Computed values

crystal; system; theory; remark; result
reaction of the OH⁻ anion with Ti(OH)3–OTi(OH)3 (model compound for TiO2) that cleaves the Ti–O linkage in water; 1 further explicit water, etchant at 1 mol/L, hydrolysis; PBE0-D3(BJ)/SMD//B3LYP-D4; "this method missed its lab check; includes the metal's uptake of water; the metal may hold too few waters; with so few waters the separated reactants lie too high, so the etchant seems too reactive; forms with a further bridge, which can be much lower, were left out"; "Gibbs energy of the reactant complex relative to the separated reactants (25 °C) -66.5 kJ/mol; Gibbs energy of the transition state relative to the separated reactants (Ti-O breaks, 25 °C) -33.3 kJ/mol; Gibbs energy of the product complex relative to the separated reactants (25 °C) -45.8 kJ/mol"
the aqueous cleavage of the Si-Ge bond of Si(GeH3)3-GeH3 (a cluster model of SiGe) by F⁻ with NH4⁺; 3 further explicit waters, etchant at 1 mol/L, its parts already together, associative path; ωB97M-V/SMD//B3LYP-D4; this method missed its lab check; "Gibbs energy of the reactant complex relative to the separated reactants (25 °C) 26.9 kJ/mol; Gibbs energy of the first transition state relative to the separated reactants (Si-F forms, 25 °C) 74.7 kJ/mol; Gibbs energy of the first intermediate relative to the separated reactants (adduct, 25 °C) 63.3 kJ/mol; Gibbs energy of the second transition state relative to the separated reactants (Si-Ge breaks, 25 °C) 90.4 kJ/mol; Gibbs energy of the second intermediate relative to the separated reactants (with the bond broken and a new group on the center, 25 °C) 85.4 kJ/mol; Gibbs energy of the third transition state relative to the separated reactants (2 H transfers, 25 °C) 120.5 kJ/mol"
B(OH)2-OSi(OH)3 + H3PO4 reaction in water (B–O cleavage, borosilicate glass cluster model); 1 further explicit water, etchant at 1 mol/L, associative path; ωB97M-V/C-PCM//B3LYP-D4; this method missed its lab check; "Gibbs energy of the reactant complex relative to the separated reactants (25 °C) 2.5 kJ/mol; Gibbs energy of the first transition state relative to the separated reactants (B-O forms, 25 °C) 35.7 kJ/mol; Gibbs energy of the intermediate relative to the separated reactants (adduct, 25 °C) 40.1 kJ/mol; Gibbs energy of the second transition state relative to the separated reactants (B-O breaks and H transfer, 25 °C) 53.8 kJ/mol; Gibbs energy of the product complex relative to the separated reactants (25 °C) 20.9 kJ/mol"
Ge–N bond cleavage in GeF3-NHGe(OH)3 (a cluster model of an oxidized germanium nitride surface) by HF in aqueous solution; 3 further explicit waters, etchant at 1 mol/L, associative path; PBE0-D3(BJ)/SMD//B3LYP-D4; this method missed its lab check; "Gibbs energy of the reactant complex relative to the separated reactants (25 °C) 16.6 kJ/mol; Gibbs energy of the first transition state relative to the separated reactants (Ge-O forms and H transfer, 25 °C) 24.2 kJ/mol; Gibbs energy of the first intermediate relative to the separated reactants (adduct, 25 °C) -1.4 kJ/mol; Gibbs energy of the second intermediate relative to the separated reactants (adduct, 25 °C) 6.9 kJ/mol; Gibbs energy of the third intermediate relative to the separated reactants (adduct, 25 °C) -21.9 kJ/mol; Gibbs energy of the fourth transition state relative to the separated reactants (Ge-F forms and H transfer, 25 °C) -6.7 kJ/mol"